Computed values

compound; space group; system; method; remark; theoretical band gap [eV]
Mn2CoIn; F-43m; -0.5% biaxial strain in the (111) plane; DFT (PBEsol); not the ground state; 0.0
Ni2PtY3; P4/mmm; -; HSE03; -; 0.0
BaLaAu4; Cmmm; -; DFT (PBEsol); -; 0.0
CsIrO6Rb2; Fm-3m; -; evGW0@PBEsol; -; 2.3
Ga4Rh3Ru; P4/mmm; -; revTPSS; -; 0.0
Cd3SeTe2; P-3m1; -; HSE06 hybrid DFT; -; 0.0
AuCa2P; Fm-3m; -; B1WC; -; 0.8
GaPt2Sr2; C2/m; -; HISS; -; 0.0